Computed values

We ran PBEsol (partly with r2SCAN force constants) + T-matrix and Boltzmann transport on a vacant O lattice site in ZnInGaO4 (indium gallium zinc oxide) [R3m] (ordered structure, O site coordinated by 1 Zn and 3 In, neutral charge state, defect concentration 1×10²⁰ cm⁻³) (remark: the same calculation in r2SCAN missed its lab check; the real, disordered material conducts heat much less well; a lower structure may have been missed; this charge state may not be the stable one) and found that its mean phonon-defect scattering rate (0.5 THz) is 0.14 ns⁻¹, its mean phonon-defect scattering rate (1 THz) is 4.6 ns⁻¹ and its mean phonon-defect scattering rate (1.5 THz) is 190 ns⁻¹.

We ran PBEsol (partly with r2SCAN force constants) + T-matrix and Boltzmann transport on a vacant Sb lattice site in GaSb (gallium antimonide) (q = +3, defect density 1×10²⁰ cm⁻³, without phonon-carrier scattering) (remark: the same calculation in r2SCAN missed its lab check on dopants that give free carriers; the defect's scattering is probably a little low; the host's gap nearly or wholly closes in this functional; a lower structure may have been missed; this charge state may not be the stable one) and found that its mean phonon-defect scattering rate (0.5 THz) is 1.6 ns⁻¹, its mean phonon-defect scattering rate (1 THz) is 43 ns⁻¹, its mean phonon-defect scattering rate (1.5 THz) is 120 ns⁻¹, its mean phonon-defect scattering rate (2 THz) is 110 ns⁻¹ and its mean phonon-defect scattering rate (3 THz) is 37 ns⁻¹.

When a substitutional barium impurity at the carbon site in 4H-silicon carbide (4H, C(h) site, charge state +2, 2 unpaired electrons, free-carrier scattering neglected, defect concentration 1×10²⁰ cm⁻³) is calculated with HSE06 (partly with r2SCAN force constants) + T-matrix and Boltzmann transport (remark: the same calculation in r2SCAN missed its lab check on dopants that give free carriers; the defect's scattering is probably a little low; leaves out scattering by the defect's spin or reorientation; from a small supercell, whose images affect the defect strongly), the mean phonon-defect scattering rate (2 THz) is 8.1 ns⁻¹, the mean phonon-defect scattering rate (3 THz) is 660 ns⁻¹, the mean phonon-defect scattering rate (4 THz) is 38 ns⁻¹, the mean phonon-defect scattering rate (6 THz) is 44 ns⁻¹, the mean phonon-defect scattering rate (8 THz) is 130 ns⁻¹ and the mean phonon-defect scattering rate (12 THz) is 190 ns⁻¹.

When a substitutional nitrogen impurity at the oxygen site in c-indium oxide (q = -1, defect density 1×10²⁰ cm⁻³, without phonon-carrier scattering) is calculated with r2SCAN + T-matrix and Boltzmann transport (remark: this method missed its lab check on dopants that give free carriers; the defect's scattering is probably a little low), the mean phonon-defect scattering rate (0.5 THz) is 0.0032 ns⁻¹, the mean phonon-defect scattering rate (1 THz) is 0.051 ns⁻¹, the mean phonon-defect scattering rate (1.5 THz) is 0.27 ns⁻¹, the mean phonon-defect scattering rate (2 THz) is 0.93 ns⁻¹, the mean phonon-defect scattering rate (3 THz) is 5.4 ns⁻¹ and the mean phonon-defect scattering rate (4 THz) is 10 ns⁻¹.

We ran HSE06 (partly with r2SCAN force constants) + T-matrix and Boltzmann transport on platinum in an interstitial position in zinc-blende Ge0.5Si0.5 [F-43m] (ordered approximant, 1×10²⁶ neutral defects/m³) (remark: the same calculation in r2SCAN missed its lab check; from a small supercell, whose images affect the defect strongly; the real, disordered material conducts heat much less well; rough, as an atom is too loosely held to be harmonic) and found that its mean phonon-defect scattering rate (0.5 THz) is 0.096 ns⁻¹, its mean phonon-defect scattering rate (1 THz) is 140 ns⁻¹, its mean phonon-defect scattering rate (1.5 THz) is 41 ns⁻¹, its mean phonon-defect scattering rate (2 THz) is 170 ns⁻¹, its mean phonon-defect scattering rate (3 THz) is 85 ns⁻¹ and its mean phonon-defect scattering rate (4 THz) is 110 ns⁻¹.

When magnesium in an interstitial position in monoclinic hafnium oxide [P2_1/c] (q = +2, defect density 1×10²⁰ cm⁻³, without phonon-carrier scattering) is calculated with r2SCAN + T-matrix and Boltzmann transport (remark: this method missed its lab check on dopants that give free carriers; the defect's scattering is probably a little low; the host's anharmonic force constants fit less well than usual), the mean phonon-defect scattering rate (1.5 THz) is 3.4 ns⁻¹, the mean phonon-defect scattering rate (2 THz) is 12 ns⁻¹, the mean phonon-defect scattering rate (3 THz) is 69 ns⁻¹, the mean phonon-defect scattering rate (4 THz) is 83 ns⁻¹, the mean phonon-defect scattering rate (6 THz) is 110 ns⁻¹ and the mean phonon-defect scattering rate (8 THz) is 110 ns⁻¹.

When magnesium in an interstitial position in α-gallium oxide [R-3c] (q = +2, defect density 1×10²⁰ cm⁻³, without phonon-carrier scattering) is calculated with r2SCAN + T-matrix and Boltzmann transport (remark: this method missed its lab check on dopants that give free carriers; the defect's scattering is probably a little low), the mean phonon-defect scattering rate (1.5 THz) is 3.5 ns⁻¹, the mean phonon-defect scattering rate (2 THz) is 12 ns⁻¹, the mean phonon-defect scattering rate (3 THz) is 110 ns⁻¹, the mean phonon-defect scattering rate (4 THz) is 160 ns⁻¹, the mean phonon-defect scattering rate (6 THz) is 120 ns⁻¹ and the mean phonon-defect scattering rate (8 THz) is 180 ns⁻¹.

When interstitial N in wurtzite ZnO [P63mc] (charge +1, 2 unpaired electrons, no free-carrier scattering, 1e20 defects/cm³) is calculated with r2SCAN + T-matrix and Boltzmann transport (remark: this method missed its lab check on dopants that give free carriers; the defect's scattering is probably a little low; leaves out scattering by the defect's spin or reorientation; the longest shear waves are probably too slow; rough, as an atom is too loosely held to be harmonic), the mean phonon-defect scattering rate (0.5 THz) is 0.024 ns⁻¹ and the mean phonon-defect scattering rate (1 THz) is 0.32 ns⁻¹.

When tantalum in an interstitial position in cubic boron phosphide (q = +1, defect density 1×10²⁰ cm⁻³, without phonon-carrier scattering) is calculated with PBEsol (partly with r2SCAN force constants) + T-matrix and Boltzmann transport (remark: the same calculation in r2SCAN missed its lab check on dopants that give free carriers; from a small supercell, whose images affect the defect strongly), the mean phonon-defect scattering rate (1.5 THz) is 2.8 ns⁻¹, the mean phonon-defect scattering rate (2 THz) is 12 ns⁻¹, the mean phonon-defect scattering rate (3 THz) is 290 ns⁻¹, the mean phonon-defect scattering rate (4 THz) is 450 ns⁻¹, the mean phonon-defect scattering rate (6 THz) is 230 ns⁻¹ and the mean phonon-defect scattering rate (8 THz) is 240 ns⁻¹.

When iron in an interstitial position in monoclinic zirconia [P2_1/c] (defect conc. 1E20/cm3, q = +3, 3 unpaired e⁻, excl. free-carrier scattering) is calculated with HSE06 (partly with r2SCAN force constants) + T-matrix and Boltzmann transport (remark: the same calculation in r2SCAN missed its lab check on dopants that give free carriers; the defect's scattering is probably a little low; leaves out scattering by the defect's spin or reorientation; the host's anharmonic force constants fit less well than usual), the mean phonon-defect scattering rate (1.5 THz) is 4.6 ns⁻¹, the mean phonon-defect scattering rate (2 THz) is 13 ns⁻¹, the mean phonon-defect scattering rate (3 THz) is 82 ns⁻¹, the mean phonon-defect scattering rate (4 THz) is 130 ns⁻¹, the mean phonon-defect scattering rate (6 THz) is 180 ns⁻¹ and the mean phonon-defect scattering rate (8 THz) is 170 ns⁻¹.

When Zr on Al's site in alpha-Al2O3 [R-3c] (neutral, 1 unpaired electron, 1e20 defects/cm³) is calculated with PBEsol (partly with r2SCAN force constants) + T-matrix and Boltzmann transport (remark: the same calculation in r2SCAN missed its lab check; leaves out scattering by the defect's spin or reorientation; sensitive to a small gap between the defect's levels), the mean phonon-defect scattering rate (2 THz) is 2.4 ns⁻¹, the mean phonon-defect scattering rate (3 THz) is 22 ns⁻¹, the mean phonon-defect scattering rate (4 THz) is 250 ns⁻¹, the mean phonon-defect scattering rate (6 THz) is 200 ns⁻¹, the mean phonon-defect scattering rate (8 THz) is 140 ns⁻¹ and the mean phonon-defect scattering rate (12 THz) is 150 ns⁻¹.

We ran PBEsol (partly with r2SCAN force constants) + T-matrix and Boltzmann transport on zinc on a lattice site in C (carbon) [Fd-3m] (1×10^20 uncharged defects per cm³, each with 2 unpaired electrons) (remark: the same calculation in r2SCAN missed its lab check; leaves out scattering by the defect's spin or reorientation; rough, as its spin state depends on the k-points) and found that its mean phonon-defect scattering rate (4 THz) is 610 ns⁻¹, its mean phonon-defect scattering rate (6 THz) is 66 ns⁻¹, its mean phonon-defect scattering rate (8 THz) is 360 ns⁻¹, its mean phonon-defect scattering rate (12 THz) is 270 ns⁻¹, its mean phonon-defect scattering rate (16 THz) is 160 ns⁻¹ and its mean phonon-defect scattering rate (24 THz) is 130 ns⁻¹.

When manganese on a lattice site in Ge (germanium) (1×10^20 uncharged defects per cm³, each with 3 unpaired electrons) is calculated with r2SCAN + T-matrix and Boltzmann transport (remark: this method missed its lab check; leaves out scattering by the defect's spin or reorientation), the mean phonon-defect scattering rate (0.5 THz) is 0.22 ns⁻¹, the mean phonon-defect scattering rate (1 THz) is 5.4 ns⁻¹, the mean phonon-defect scattering rate (1.5 THz) is 92 ns⁻¹, the mean phonon-defect scattering rate (2 THz) is 95 ns⁻¹, the mean phonon-defect scattering rate (3 THz) is 69 ns⁻¹ and the mean phonon-defect scattering rate (4 THz) is 15 ns⁻¹.

We ran r2SCAN + T-matrix and Boltzmann transport on Sn on Zn's site in ZnTe [F-43m] (neutral, Sn relaxed off the site, like an interstitial beside a vacancy, 1e20 defects/cm³) (remark: this method missed its lab check) and found that its mean phonon-defect scattering rate (0.5 THz) is 0.43 ns⁻¹, its mean phonon-defect scattering rate (1 THz) is 22 ns⁻¹, its mean phonon-defect scattering rate (1.5 THz) is 79 ns⁻¹ and its mean phonon-defect scattering rate (2 THz) is 67 ns⁻¹.

When sodium in an interstitial position in InP (indium phosphide) (q = +1, defect density 1×10²⁰ cm⁻³, without phonon-carrier scattering) is calculated with r2SCAN + T-matrix and Boltzmann transport (remark: this method missed its lab check on dopants that give free carriers; the defect's scattering is probably a little low), the mean phonon-defect scattering rate (0.5 THz) is 0.020 ns⁻¹, the mean phonon-defect scattering rate (1 THz) is 0.61 ns⁻¹, the mean phonon-defect scattering rate (1.5 THz) is 7.6 ns⁻¹, the mean phonon-defect scattering rate (2 THz) is 46 ns⁻¹ and the mean phonon-defect scattering rate (3 THz) is 98 ns⁻¹.